DFT results

Within band alignment in G0W0 (on r2SCAN's bands), lead metatantalate(100) (#38) is found to have an IP (G0W0) of 6.63 eV and a G0W0 electron affinity of the most stable surface of 2.71 eV. lithium metaphosphate (#40) was studied in r2SCAN+rVV10, where its formation energy from the elements equals -2.5 eV atom⁻¹. Experimentally, LiPO3 (monoclinic, P2/c) has a formation enthalpy of -1254.8 kJ/mol (298 K).